At the SG4 level, rhombohedral strontium lead fluoride (SrPbF6) [R-3] (keeping the SrSnF6 lattice) (remark: without LO-TO splitting) shows a top optical phonon of 536 cm-1.
According to PET-OMAD-S (machine-learned potential), monoclinic ordered WSi0.5Ge0.5 [P2/m] (remark: without LO-TO splitting) has a top optical phonon of 380 cm-1.